compound	space group	theory	lowest q = 0 optical phonon frequency ν_opt (minus sign if imaginary) [cm-1]
Y4PdPtN4	Cmmm	PET-OMat-S (machine-learned potential)	79.10
OsIn2	Fddd	r2SCAN	44.66
MoRuCoAl	Pmmm	r2SCAN	141.2
CuS2	R-3m	r2SCAN+D3(BJ)	117.0